Calculated properties

HSE06 run on hydrogen at an interstitial site near the interface of nitrided SiO2 with the polar basal faces of 4H-SiC, nitrided SiO2/4H-SiC(000-1) interface 2 (C face), 0.3 Å into the a-SiO2, bound to 1 N in the +1 charge state and 1 C in the -1 state (remark: one site in one model; its rebonding leaves an atom further out short of a bond) finished: net spin moment (charge state 0) = 1 μB, length of the H atom's shortest bond, to C (charge state 0) = 1.095 Å, intrinsic atomic orbital (IAO) charge of the H atom (charge state 0) = 0.21 e, largest Hirshfeld spin of one atom, on C (charge state 0) = 0.55 μB
r2SCAN+rVV10 run on OH adsorbed on bare TaC(100), coverage 0.78 per nm², intact (remark: this method missed its lab check) finished: adsorption energy (negative if bound) = -4.12 eV
PBE0-D3(BJ)//ωB97X-D3(BJ) run on gas-phase dissociation NbF5(NMe3) → NbF4(NMe3) + F (remark: not checked against measurements) finished: bond dissociation energy at 0 K = 5.21 eV
HSE06-D3(BJ)//r2SCAN+rVV10 run on Si(110), with one H on each top Si atom, etch step (*Si)(*SiH)2SiH + H2O(g) + H2O(g) → (*SiH)2SiH(OH) + *SiH + H2O(g) (H2O breaking the Si-Si back bond, with a second H2O as the proton's relay), 1.25 nm² cell (remark: its k-points omit Γ, so the gap may be too wide) finished: calculated gap of the thin slab with its surface states (before the step) = 2.51 eV, highest occupied level of the slab (before the step, relative to vacuum) = -5.54 eV, lowest unoccupied level of the slab (before the step, relative to vacuum) = -3.03 eV, calculated gap of the thin slab with its surface states (after the step, with any gaseous product gone) = 2.55 eV, highest occupied level of the slab (after the step, with any gaseous product gone, relative to vacuum) = -5.35 eV, lowest unoccupied level of the slab (after the step, with any gaseous product gone, relative to vacuum) = -2.80 eV
r2SCAN+rVV10//rev-vdW-DF2 run on gaseous MgC17H33NO3 in the saturated vapor over solid Mg2(thd)2(dmamp)2, molecular solid crystallizing in P-1, primitive cell containing 1 formula unit (remark: the same calculation in rev-vdW-DF2 missed its lab check on differences between like compounds; melting and decomposition are ignored; a very soft mode may overstate the entropy and pressure) finished: mole fraction (at the temperature where the vapor pressure is 1 Torr) = 2.3e-07
HSE06 + one-dimensional multiphonon theory run on C-type Y2O3, Hf_{Y} center, Y site, CN = 6 (O), d_avg = 2.28 Å, M = 0 μB (q = +1), 1 μB (q = 0), metastable at q = +1 (remark: from an extrapolated curve; such values missed their lab check badly, and real capture can be far faster) finished: direct multiphonon capture cross-section at 300 K (electron capture at charge +1) = 1.5e-14 cm², direct multiphonon capture cross-section at 150 K (electron capture at charge +1) = 4.3e-15 cm², direct multiphonon capture cross-section at 450 K (electron capture at charge +1) = 2.7e-14 cm², direct multiphonon capture coefficient at 300 K (electron capture at charge +1) = 2.4e-07 cm³/s, activation energy of the capture cross-section near 300 K (electron capture at charge +1) = 0.05 eV
r2SCAN run on a-In-Ga-O (cation ratio In:Ga = 2:1), In atom (bonded to 5 O; 3.50 Å from the defect) at interstitial H (charge -1; as a hydroxyl; nearest metals Ga at 2.5 Å, In at 2.7 Å, In at 2.8 Å, In at 3.0 Å and In at 3.1 Å) (remark: such values missed their lab check, which had only other elements; a learned potential made the glass; it may ionize in a larger cell; metals trap two of the electrons, and in HSE06 such forms are almost never as stable as charge +1; includes a lasting rearrangement of the glass) finished: quadrupole coupling C_Q of ¹¹⁵In = -246 MHz, field-gradient asymmetry η = 0.15
ωB97M-V/SMD//B3LYP-D4 with no outer waters run on aqueous [Ce(O2)(H2O)7]²⁺ ion, distorted tricapped trigonal prismatic, singlet, ligand bound by 2 O; ligand, in any protonation state: peroxide finished: lowest Wiberg bond order from Ce to the ligand's O = 1.03, highest Wiberg bond order from Ce to the ligand's O = 1.06, lowest Wiberg bond order from Ce to water = 0.29, highest Wiberg bond order from Ce to water = 0.35